Calculated properties

When an iron substitutional on silicon (FeSi) in 4H-SiC (4H polytype, charge +1, spin 3/2, on the hexagonal site of Si, about C3v symmetry, nucleus: C with 4 Si at 1.88 to 1.89 Å, 4.74 Å from the atom with the most spin, mean of 3 alike) is calculated with r²SCAN on HSE06 geometries (remark: the ground state is unsure), the local spin population from Voronoi analysis is 0.013 electrons.

When a gold–fluorine defect pair (Au_Si–Fᵢ) in diamond cubic Si [Fd3̄m] (charge -1, spin 1/2, about Cs symmetry, nucleus: Si with 4 Si at 2.34 to 2.36 Å, 7.75 Å from the atom with the most spin, mean of 2 alike) is calculated with PBEsol on HSE06 geometries (remark: a mean over unlike nuclei or directions; sensitive to the k-mesh), the local spin population from Voronoi analysis is 0.017 electrons.